{"compound": "PdRu", "space_group": "P-3m1, trigonal", "system": "superlattice, 4/4 stacking", "method": "N12", "electronic density of states near the Fermi level (within about 0.4 eV) [states/eV per atom]": 1.270}
{"compound": "LaYZn2As2O2", "space_group": "P21/m", "system": "2 + 2 superlattice", "method": "GGA-PBEsol", "median of the energy distribution of optical transitions [eV]": 3.846}
{"compound": "CrRu2ZnGa", "space_group": "P4/mmm", "system": "1 + 1 superlattice", "method": "AM05", "electronic density of states near the Fermi level (within about 0.4 eV) [states/eV per atom]": 0.611, "spin polarisation of the electronic states near the Fermi level [%]": 47.96, "highest spin moment of any atom [μ_B]": 1.578}
{"compound": "CaCuAuSn2", "space_group": "P2/m", "system": "1 + 1 superlattice", "method": "r²SCAN+D3(BJ)", "electronic density of states near the Fermi level (within about 0.4 eV) [states/eV per atom]": 0.354}
{"compound": "Eu2HFCl2", "space_group": "P-4m2, tetragonal", "system": "superlattice, 1/1 stacking", "method": "PBEsol+SOC", "net spin moment [μB per atom]": 2.32}
{"compound": "YHoGa4", "space_group": "F-43m, cubic", "system": "superlattice, 1/1 stacking", "method": "GGA-PBEsol", "electronic density of states near the Fermi level (within about 0.4 eV) [states/eV per atom]": 1.241, "spin polarisation of the electronic states near the Fermi level [%]": -62.45, "highest spin moment of any atom [μ_B]": 3.537}
{"compound": "TiPd2", "space_group": "I4/mmm, tetragonal", "method": "SevenNet-0 (machine-learned potential)", "formation enthalpy [eV/atom]": -0.65}
{"compound": "MnSeS", "space_group": "P-3m1, trigonal", "system": "superlattice, 2/2 stacking", "method": "r²SCAN+rVV10", "net spin moment [μB per atom]": 1.00}
{"compound": "CdHgZn4Se2Te4", "space_group": "C222", "system": "2 + 2 superlattice", "method": "r2SCAN meta-GGA", "formation enthalpy [eV/atom]": -0.41}
{"compound": "chalcopyrite CuBSe2", "space_group": "I-42d, tetragonal", "method": "evGW0@PBEsol", "calculated band gap [eV]": 2.12}
{"compound": "Hf3Zr3PtPd", "space_group": "R3, rhombohedral", "system": "superlattice, 1/1 stacking", "method": "HSE06 hybrid DFT", "calculated band gap [eV]": 0.00}
{"compound": "Co5Pd", "space_group": "P-6m2", "method": "mBEEF", "net spin moment [μB per atom]": 1.53}
{"compound": "FeCoZnSi", "space_group": "P4/mmm, tetragonal", "system": "superlattice, 1/1 stacking", "method": "r2SCAN meta-GGA", "electronic density of states near the Fermi level (within about 0.4 eV) [states/eV per atom]": 0.875}
{"compound": "magnesium tin nitride (MgSnN2)", "space_group": "Cm, monoclinic", "method": "GGA-PBEsol", "remark": "doubtful", "mh* (harmonic average over directions) [m_e]": 1.425}
{"compound": "YAgSi", "space_group": "P63/mmc", "method": "r2SCAN meta-GGA", "calculated band gap [eV]": 0.00}
{"compound": "TaVIr2", "space_group": "P4/mmm, tetragonal", "system": "superlattice, 2/2 stacking", "method": "GGA-PBEsol", "electronic density of states near the Fermi level (within about 0.4 eV) [states/eV per atom]": 0.935}